With DFT (r2SCAN), we obtain for the (10-16) surface of U4Zr5C9 (space group P-3m1) a surface formation energy of 1.5 J m-2.

With DFT (r2SCAN), we obtain for a (112)-oriented ordered HfGa0.5Al0.5 surface (space group C2/m) a surface formation energy of 1.8 J m-2.

Calculations on a (1-10)-oriented Mg23GeN16 surface (space group P1) with DFT (r2SCAN) yield a surface formation energy of 1.3 J m-2.

Calculations on a (331)-oriented pyrochlore Y2Pt2O7 surface with DFT (r2SCAN) (remark: may be polar) yield a surface formation energy of 1.9 J m-2.

With DFT (r2SCAN), we obtain for a (102)-oriented KSCN surface (space group Pbcm) a surface formation energy of 0.2 J m-2.

With r2SCAN+rVV10, we obtain for a (02-21)-oriented In2(CN2)3 surface (space group R-3c) a surface formation energy of 0.8 J m-2.

Calculations on a (001)-oriented MoAs2Se surface (space group P-1) with DFT (r2SCAN) yield a surface formation energy of 0.4 J m-2.

With DFT (r2SCAN), we obtain for a (100)-oriented surface of strontium titanium oxide Sr4Ti4O11 (space group Amm2) a surface formation energy of 1.1 J m-2.

Calculations on the (100) surface of Ba6Zn6ZrS14 (space group I4/mcm) with DFT (r2SCAN) yield a surface formation energy of 0.6 J m-2.

With DFT (r2SCAN), we obtain for a (113)-oriented surface of iridium platinum silicide IrPt3Si2 (space group P-4m2) a surface formation energy of 2.1 J m-2.

With DFT (r2SCAN), we obtain for a (140)-oriented Y2Mn2B7C surface (space group Pmc21) a surface formation energy of 2.0 J m-2.

Calculations on a (10-1)-oriented Mn2CrSbO6 surface (space group P-1) with r2SCAN+U yield a surface formation energy of 0.8 J m-2.